According to r2SCAN+rVV10, Sr2AgUS5 [Cmc21] has a mean atomic volume of 24.2 A^3/atom.
At the r²SCAN level, Hf2Hg [I4/mmm] shows a mean atomic volume of 21.5 A^3/atom.
According to r²SCAN, Y$_3$Os [Pnma, #62] has a mean atomic volume of 26.9 A^3/atom.
According to r²SCAN, CaZr$_2$Pt$_2$ [I4/mmm, #139] has a mean atomic volume of 23.1 A^3/atom.